{"formula": "HfTiGe", "sg": "I4/mmm", "case": "(001) surface, 7.4 Å film", "xc": "r²SCAN+SOC", "density of states within about 0.2 eV of the Fermi energy [states/eV per atom]": 1.022}
{"formula": "tetragonal DyCuAs2", "sg": "No. 129", "xc": "HSE06", "remark": "doubtful", "density of states within about 0.2 eV of the Fermi energy [states/eV per atom]": 0.188}
{"formula": "orthorhombic MoSi2 (001)", "sg": "No. 62", "case": "8.4 Å film", "xc": "HISS", "density of states within about 0.2 eV of the Fermi energy [states/eV per atom]": 0.155}
{"formula": "tetragonal MnCoTe2", "sg": "No. 115", "case": "free-standing 2D crystal, 3 layers", "xc": "LDA", "density of states within about 0.2 eV of the Fermi energy [states/eV per atom]": 0.951, "spin polarization P close to the Fermi level [%]": -1.71}